Calculated properties

the gas-phase oxidative addition RhCl3 + HCl → RhHCl4; PBE0-D3(BJ)//ωB97X-D3(BJ) (remark: the same calculation in ωB97M-V missed its lab check on transition metals' reaction enthalpies; a ground state's spin is unsure; a species has a lower, rearranged form); enthalpy of reaction at 298 K 48.8 kJ/mol
non-crystalline SiBCN with 8 atom % H (represented by Si28B24N54C8H10), one CO molecule, solute at rest in its lowest-energy site in one amorphous cell, centred 3.12 Å from the nearest atom of the solute-free host, minimum solute–host separation r(C–H) = 2.69 Å; r2SCAN+rVV10 (remark: the glass is a bond-switching model; for the intact gas, which may also react with the glass); net Bader charge on the molecule -0.03 e; length of the intramolecular bond (r_intra) 1.133 Å; max. glass-atom displacement 0.04 Å; strain energy stored in the glass 0.03 eV
anatase TiO2 with 1 Ti replaced by Hf in a supercell of 8 formula units, (001) film at +2% biaxial strain, space group P2, the ideal anatase cell's axes a ≤ b; r2SCAN+rVV10 (remark: not checked against measurements; includes local shifts around the defects); average Ti polar off-centering along a 0.007 Å; avg. Ti polar shift ∥ b 0.007 Å; mean polar displacement Δ_Ti along c 0.000 Å
gaseous MoCpCl, name: chloro(cyclopentadienyl)molybdenum; ωB97M-V without VV10//ωB97X-D3(BJ); dipole moment 3.39 D
the gas-phase dissociative electron attachment e⁻ + C2HCl3 → CCl2CCl⁻ + H, parent molecule: trichloroethylene; PBE0-D3(BJ)//ωB97X-D3(BJ) (remark: not checked against measurements); thermochemical threshold at 0 K 2.12 eV
SiHCH3* → CH3* + SiH* on Ru(0001); rev-vdW-DF2 (remark: not checked against measurements; a bond is so stretched that an adsorbate may be little more than its pieces); reaction energy for separately adsorbed reactants and products 0.40 eV
SiI3CH3* decomposition to CH3* + SiI3* on an Si-terminated PtSi(011) slab with axes labelled so that b < a < c; RPBE//rev-vdW-DF2 (remark: not checked against measurements; a pose with a barely broken bond is lower); reaction energy for separately adsorbed reactants and products -1.37 eV
gaseous MoCl4(OMe), name: tetrachloro(methoxo)molybdenum; binary-encounter-Bethe (BEB) theory on Hartree-Fock orbitals with an ωB97M-V threshold (remark: not checked against measurements; its ionization threshold is unsure; Hartree-Fock's electronic state may differ from DFT's); peak total electron-impact ionisation cross-section 19.7 Å²; E(σ_max) for electron-impact ionization 76 eV
SiHCH3* → CH3* + SiH* on Si-terminated tetragonal MoSi2(112); r2SCAN+rVV10//rev-vdW-DF2 (remark: not checked against measurements; the surface itself rearranges); reaction energy for separately adsorbed reactants and products -0.34 eV
the reaction EtCpH* → (EtCp)* + H* on Al/Ni-terminated NiAl(110), EtCpH: 1-ethylcyclopentadiene; rev-vdW-DF2 (remark: this method missed its lab check); forward activation barrier from the adsorbed reactant 0.51 eV; apparent activation energy relative to the gas-phase reactant -0.27 eV
hafnium oxide (space group P4_2/nmc), Bi substitutional on Hf (Bi(Hf)); r2SCAN meta-GGA; nearest-neighbour distance dNN of Bi (neighbour: O), charge +1 2.08 Å; Bi off-site displacement, q = +1 0.00 Å
antipolar Pbca Hf0.5Zr0.5O2 (001) slab in vacuum (6 cation layers), clean film at a biaxial strain of +1.5%, Hf planes alternating with Zr planes, indexed to a 10.0 × 5.2 × 5.1 Å bulk cell; r2SCAN+rVV10 (remark: not checked against measurements); effective coordination number (ECN) in cation layer 1 from the surface, top and bottom averaged 5.0; effective coordination number (ECN) in cation layer 2 from the surface, top and bottom averaged 6.6; effective coordination number (ECN) in cation layer 3 from the surface, top and bottom averaged 6.7
CuAl (space group C2/m), Mg substitutional on Cu (Mg(Cu)), the 4i Cu position whose shortest interatomic distance is 2.38 Å, to Al, lattice parameter β = 125°; DFT (PBEsol) (remark: not checked against measurements); relative formation energy of Mg (most stable site = 0) under extreme Cu-rich conditions, at which a native defect forms at no energy cost 1.49 eV; relative formation energy of Mg (most stable site = 0) under extreme Al-rich conditions, at which a native defect forms at no energy cost 0.56 eV; relative formation energy of Mg (most stable site = 0) at chemical potentials midway between the two limits 1.03 eV
one O atom on free-standing monolayer 1H-MoS2 with O in place of one S of the upper face; HSE06-D3(BJ) on r2SCAN+rVV10 geometries (remark: r2SCAN+rVV10 missed the one such barrier measured; bonds of the sheet break open; the atom probably desorbs more easily than it passes; changing places with one of the sheet's atoms may be far easier; partly strain, at r2SCAN+rVV10's lattice constant); barrier to pass through the sheet from where it lands (from above) 3.95 eV; barrier to pass through the sheet from where it lands (from below) 3.99 eV
Si0.5Ge0.5(100)-(2×1), with one H on each dimer atom, reaction Si-H* + BCl3 → Si-Cl* + BHCl2, 1.22 nm² cell; rev-vdW-DF2//r2SCAN+rVV10 (remark: r2SCAN+rVV10 missed its lab check on barriers; one random arrangement of the alloy); ΔE‡ (from the adsorbed state) 0.52 eV; transition-state level, with the zero of energy at the separated reactants 0.25 eV
gas-phase dissociative ionization e⁻ + n-C3F7 → C2F5⁺ + CF2 + 2 e⁻, parent molecule: heptafluoropropyl radical; B2GP-PLYP-D3(BJ)//ωB97X-D3(BJ) (remark: not checked against measurements); thermochemical threshold at 0 K 11.58 eV
OH-terminated anatase TiO2(001) (4.7 terminal OH nm⁻²), O atom (in C6H15O3Ti; bonded to H and Ti; accepting an H bond from O, donating an H bond to O) of the adsorbed product of the step O-Ti(OiPr)3* + H2O → O-Ti(OH)(OiPr)2* + iPrOH (earlier: Ti(OiPr)4 binds at O-H and loses OiPr as iPrOH), coverage = 0.78/nm2; r2SCAN+rVV10 (remark: the real surface's full reconstruction is left out; the product may have lower forms); length of the O–H bond 0.97 Å; length of the O–Ti bond 1.86 Å; H-bond distance as acceptor, measured to the H on the donor O 1.74 Å; donated H-bond length (H···O) 2.25 Å; perpendicular height above the outermost heavy atom of the adsorbate-free substrate 1.4 Å
vacant O site in a stack of non-crystalline ZrO2 between TiN(001) contacts with 5.2×10¹⁴ more O atoms per cm², distance to the outermost electrode plane 7.8 Å, interface 1, in am-ZrO2, coordination 3 Zr, sheet density 8.6×10¹³ cm⁻²; r2SCAN meta-GGA (remark: one site in one model; the defect moves or rebonds away from this site; includes another atom's leaving its site; includes a wider rearrangement of the stack; a lone defect's would differ; not checked against measurements); formation energy at the Fermi energy of the electrode, using the O2 molecule as the chemical potential reference 2.74 eV; scavenging energy to move this site's O into the electrode (negative if favourable), on an inner site of the electrode's N, which is pushed towards the interface or into it 2.55 eV; ΔE(O at this site + existing V_N in electrode → O on the N site), negative if downhill -2.00 eV; energy to move O from this site to the nearer interface (negative if favorable) 1.60 eV
indium gallium zinc oxide (space group R3m), As substitutional on In (As(In)), orientationally averaged, ordered configuration, 1×10²⁰ cm⁻³ defects in the +2 charge state, without scattering by free carriers; r2SCAN + T-matrix and Boltzmann transport (remark: this method missed its lab check on dopants that give free carriers; the real, disordered material conducts heat much less well); lattice thermal conductivity κL at 300 K in the mass-only approximation for defect scattering 24.2 W/m-K
cubic diamond (carbon), H interstitial defect (H(i)), charge 0, spin 1/2, about D3d symmetry, nucleus: C with 4 C at 1.48 to 1.55 Å, 1.48 Å from the atom with the most spin, mean of 6 alike; HSE06 hybrid DFT; isotropic HFCC for ¹³C -16.3 MHz; anisotropic ¹³C HFC A_aniso (A∥ = A_iso + 2A_aniso) 0.63 MHz; integrated spin magnetization in the atom's Voronoi volume -0.005 electrons; s-projected spin magnetization within the atom's PAW sphere -0.003 electrons; p-projected spin magnetization within the atom's PAW sphere -0.011 electrons
adsorbed H atom on C6H6-precovered Mo(110), C6H6 precoverage 2.3 × 10¹⁴ cm⁻², cell cross-section 1.75 nm^2; RPBE//rev-vdW-DF2 (remark: the same calculation in rev-vdW-DF2 missed its lab check on clean surfaces; the clean surface's cell may differ in width); change in adsorption energy relative to the clean surface (positive = weaker binding) 0.07 eV
Cl_i in a-Ga-Zn-O (Ga:Zn = 5:1), site where it relaxes to chloride at q = -1, with a Cl–Ga bond of 2.42 Å and a Cl–Zn bond of 2.52 Å, Fermi level at the CBM, referenced to ½Cl2; DD-PBE0 (remark: a learned potential made the glass; not checked against measurements; one site in one model); formation energy at charge -1 -1.48 eV
single W adatom on free-standing monolayer h-BN with one B monovacancy under 4% biaxial tensile strain, at its landing site; r2SCAN+rVV10; atoms-in-molecules (AIM) charge on W 1.49 e; Hirshfeld moment on W 2.48 μB; total magnetisation 3 μB; nearest-neighbor W–N distance 1.94 Å
non-crystalline SiO2 carrying 4.1 Si-CH3 terminations per nm² of surface, Si atom (in Cl3Si; bonded to 3 Cl, and to O of the surface) of reacted SiCl4 (split into Cl3Si (on O) and Cl (on Si)), coverage = 0.69/nm2; r2SCAN ΔSCF on r2SCAN+rVV10 geometries (remark: not checked against measurements; one small patch, and a learned potential made the glass; other products may be lower); EB(Si 2p3/2) − EB(Si 2p3/2 of Si bonded to 4 Cl in gas-phase SiCl4) -1.54 eV; initial-state contribution to the Si 2p3/2 core-level shift relative to Si bonded to 4 Cl in gas-phase SiCl4 -0.85 eV; core-hole screening part of the Si 2p3/2 CLS relative to Si coordinated to 4 Cl in an isolated SiCl4 molecule -0.69 eV